Simulation summary

According to r2SCAN+rVV10, MoSe8W3 in Imm2, #44 (remark: doubtful) has a CBM effective mass of 0.48 m_0.
According to PBE, AgInSe4Zn2 in I-42m, #121 (at 0.5 GPa) has a CBM effective mass of 0.05 m_0.
At the PBEsol level, Hf3O8Sn in P2/m, #10 (at 3 GPa) shows a CBM effective mass of 0.60 m_0.
According to r2SCAN, CrMoO6 in Amm2, #38 (+1.2% biaxial strain in the (001) plane) has a CBM effective mass of 0.91 m_0.
At the r2SCAN level, Cd2HgSe4Zn in Cm, #8 shows a CBM effective mass of 0.08 m_0.
At the revPBE+D3(BJ) level, S2Se3TeZn6 in P3m1, #156 (+3% shear strain between [0001] and [1-100]) shows a CBM effective mass of 0.13 m_0.
At the PBEsol level, HfO4Sn in P-4m2, #115 (on the lattice of HfTiO4) shows a CBM effective mass of 0.32 m_0.
According to rev-vdW-DF2, MoS4W in P-6m2, #187 (+0.8% biaxial strain in the (0001) plane) (remark: doubtful) has a CBM effective mass of 0.69 m_0.
According to PBE+D3, demicheleite-(Br) (bismuth sulfobromide) (+3% biaxial strain in the (100) plane) has a CBM effective mass of 0.39 m_0.
According to PBEsol, BVO4 in I-4 (+1.6% uniaxial strain along [110]) has a CBM effective mass of 2.52 m_0.
At the LDA level, O8PbSi2Sn in Pmmm, #47 (on the lattice of SnGeSi2O8) shows a CBM effective mass of 0.36 m_0.
According to PBEsol, BaO6PbSn2 in P4/mmm, #123 has a CBM effective mass of 0.22 m_0.
At the GFN1-xTB (tight binding) level, W2Mo2Se7Te in P3m1 (+2% biaxial strain in the (0001) plane) shows a CBM effective mass of 1.06 m_0.
At the PBEsol level, CaO6SrZr2 in I-42m, #121 shows a CBM effective mass of 0.91 m_0.
According to LDA, GeLi8O6 in P6_3cm, #185 (+4.5% uniaxial strain along [1-100], other dimensions held) has a CBM effective mass of 0.62 m_0.
According to AM05, KLaO6Ti2 in Fm-3m, #225 has a CBM effective mass of 0.55 m_0.
At the PBEsol level, Li2HOI in Pnma shows a CBM effective mass of 0.40 m_0.
According to GLLB-SC, CLi in Immm, #71 (-2.25% biaxial strain in the (100) plane, other dimensions held) (remark: doubtful) has a CBM effective mass of 0.74 m_0.
At the PBEsol level, yavapaiite-type BaO8P2Sn (+1.6% uniaxial strain along [001]) shows a CBM effective mass of 0.65 m_0.
According to PBE, Hf2LiO6Sb in I-42m, #121 has a CBM effective mass of 0.48 m_0.
At the WC level, InGa3Al2As6 in Cm shows a CBM effective mass of 0.05 m_0.
At the PBEsol level, F2H2InLi in R3m, #160 (at 2 GPa) shows a CBM effective mass of 0.49 m_0.
At the vdW-DF-C09 level, GeO8Pb2Si in C2/m, #12 shows a CBM effective mass of 0.54 m_0.
Experimentally, RbCl (Fm-3m) has an electron mass of 1.038 m_e (polaron mass, cyclotron resonance). According to PBE, rock-salt rubidium chloride has a CBM effective mass of 0.43 m_0.
At the GLLB-SC level, MoO6W in Amm2, #38 (at 6 GPa) (remark: doubtful) shows a CBM effective mass of 0.54 m_0.
At the SCAN level, AlAsPTl in R3m, #160 shows a CBM effective mass of 0.04 m_0.
According to r2SCAN, Ba2BiO6Ta in Fm-3m, #225 (on the lattice of Pb2BiTaO6) has a CBM effective mass of 0.87 m_0.
At the r2SCAN level, BaPbTi2O6 in Pmm2 (+1% uniaxial strain along [001]) (remark: doubtful) shows a CBM effective mass of 0.74 m_0.
According to PBE, zircon-type thulium vanadate (+1% uniaxial strain along [110]) (remark: doubtful: the gap is so narrow that the bands may be inverted) has a CBM effective mass of 7.23 m_0.
At the PBE+D3(BJ) level, Al2O3 in R-3 (-1% uniaxial strain along [0001]) shows a CBM effective mass of 0.39 m_0.
In the lab, unstrained SiC (4H, P63mc) shows an electron mass of 0.36 m_e (conductivity). At the revPBE level, 4H-silicon carbide (+1% biaxial strain in the (0001) plane) shows a CBM effective mass of 0.35 m_0.
At the PBE level, Cs4HgCdTe2 in R-3m (+1% biaxial strain in the (0001) plane) shows a CBM effective mass of 0.34 m_0.